1. unsupported (111) nanosheet comprising 5 cationic layers of orthorhombic Pca21-HfO$_2$, polar axis c, with 1 × (O replaced by N on the positive face and H⁺ added on the negative face) per 45 Å² cell: r²SCAN on r²SCAN+rVV10 geometries (remark: not checked against measurements; sensitive to the arrangement of H) E$_{vac}$(P+ face) − E$_{vac}$(P− face) 0.46 eV
2. zincblende GaAs (space group F$\bar{4}$3m, #216), silicon–vacancy complex (Si$_{\mathrm{Ga}}$–V$_{\mathrm{As}}$), charge 0, Cs symmetry, local vibrational mode: the 3rd highest of 3: RPBE at r²SCAN's lattice (remark: may lie within the host's longitudinal optical band) harmonic wavenumber for a supercell of 64 lattice sites with single-k-point sampling 298 cm-1
3. cubic Sc2O3 (space group Ia-3), Al on Sc's site next to interstitial H, charge +1, on the Sc site with 6 O at 2.12 Å: r²SCAN net atomic charge from Bader analysis for one O atom 1.1 Å from the center of the defect -1.48 e, net atomic charge from Bader analysis for one O atom 1.8 Å from the center of the defect -1.46 e, net atomic charge from Bader analysis for one O atom 2.1 Å from the center of the defect -1.46 e, net atomic charge from Bader analysis for one O atom 2.4 Å from the center of the defect -1.46 e, net atomic charge from Bader analysis for one O atom 2.6 Å from the center of the defect -1.47 e, net atomic charge from Bader analysis for one Sc atom 2.7 Å from the center of the defect 2.07 e
4. gas-phase formation of Al(C$_2$H$_5$)Cl$_2$ and C$_2$H$_6$ from Al(C$_2$H$_5$)$_2$Cl and HCl by protonolysis: transition-state theory with Eckart tunneling on CCSD(T)//ωB97X-D3(BJ) (remark: the same calculation in ωB97M-V missed its lab check on rates) decadic logarithm of the reaction rate constant in cm³ per molecule per second at 100 °C in the high-pressure limit -14.6, decadic logarithm of the reaction rate constant in cm³ per molecule per second at 200 °C in the high-pressure limit -14.3, decadic logarithm of the reaction rate constant in cm³ per molecule per second at 300 °C in the high-pressure limit -14.1, decadic logarithm of the reaction rate constant in cm³ per molecule per second at 400 °C in the high-pressure limit -13.9